Ag4Cu3F10 (space group I4/mmm, tetragonal), (001) slab, terminated by CuF2 over Ag / DFT (r2SCAN) / work function: 5.95 eV
CrPd5As (space group P4/mmm, tetragonal), (100) slab, terminated by Pd3As over CrPd2 / DFT (r2SCAN) / work function: 4.82 eV
YAgSi (space group P-62m), Ag and Si on each other's sites, charge: 0 / DFT (r2SCAN) / site-exchange energy for two neighboring atoms: 1.58 eV
RbAuUSe3 (space group Cmcm, orthorhombic), (011) slab, terminated by Au over Se / r²SCAN+rVV10 / E_surf: 0.59 J m⁻²
clinoenstatite-type magnesium metagermanate, (010) slab, terminated by 2 O over Mg / DFT (r2SCAN) / E_surf: 1.04 J m⁻²
α-alumina (space group R-3c, rhombohedral), native O interstitial neighboring C at the Al position / hybrid DFT (HSE06) (remark: C_Al–O_i(-7) is lower with its parts further apart; the host may rearrange around C_Al–O_i(-7); some electrons of C_Al–O_i(-7) may be the host's own; C_Al–O_i(-7) may not be converged) / total magnetic moment in charge state -7: 0 μB
C4H14Br4N2Pb (space group P-1), (-111) surface, ending in Br over HBr, from the bulk band edges / hybrid DFT (HSE06) / electron affinity: 3.04 eV
MgZnSe2 (space group R3m, rhombohedral), Li at the Zn position / r²SCAN+rVV10 with HSE06 band edges (remark: further charges may be stable) / number of unpaired electrons in the 0 charge state: 1 / number of unpaired electrons in the -1 charge state: 0.00
SrMg2Pd (space group Cmcm, orthorhombic), (010) slab, terminated by Sr over 2 Mg / DFT (r2SCAN) / work function: 2.48 eV
CH3CsN2O (space group P2_12_12_1, orthorhombic), neutral Cs vacancy, Cs-rich regime / r²SCAN+rVV10 / ΔE_f without atomic relaxation: 5.16 eV / total magnetic moment change ΔM: 1 μB
Gd3MoO7 (space group P2_12_12_1, orthorhombic), (011) slab, terminated by a half layer of O over O, O, 2 O, 2 O, 3 Gd, 2 Mo, 3 Gd, 2 O, 2 O, O, O, 2 O and 2 O, from the bulk band edges / r²SCAN+U / electron affinity: 3.40 eV
monoclinic hafnium oxide, La at the Hf position neighboring Ca at the Hf position / hybrid DFT (HSE06) / metastable (2−/3−) CTL above the VBM: 1.51 eV / metastable (2−/3−) CTL below the CBM: 4.18 eV
Ba2CuSi2O7 (space group P-42_1m, tetragonal), (001) slab, terminated by 2 Ba over 2 O / DFT (r2SCAN) / outward displacement of the outermost Ba atoms relative to the slab centre: -0.41 Å
Sc2SeS2 (space group Immm), N on Se's site / r²SCAN with HSE06 band edges (remark: further charges may be stable) / number of unpaired electrons in the 0 charge state: 1 / number of unpaired electrons in the -1 charge state: 0.00
monoclinic Cu2SiS3 (space group Cc), Cu vacancy, site 4a at 0 0.09 0, in the growth that favours it most / r²SCAN with HSE06 band edges / E_form at the VBM (q = 0): 1.09 eV / E_form at the VBM (q = -1): 1.22 eV
AgRu2(P2O7)2 (space group P-1, triclinic), (010) slab, terminated by a half layer of AgRu over O / DFT (r2SCAN) / E_surf: 1.18 J m⁻²